reaction N2H4* → NH2NH* + H* on Mo(110) with 1.1 toluene per nm² preadsorbed, surface cell area 1.75 nm²
functional: RPBE//rev-vdW-DF2
activation barrier relative to the adsorbed reactant: 0.60 eV
Ea of the reverse step, with the products adsorbed apart as the reference: 1.82 eV

SiH2OC(CF3)(CHC(CF3)(O))(a) → SiHOC(CF3)(CHC(CF3)(O))(a) + H(a) on rhodium(100)
functional: RPBE//rev-vdW-DF2
remark: the saddle is mainly another motion than the bond's breaking; further bonds break past the saddle
activation barrier relative to the adsorbed reactant: 0.03 eV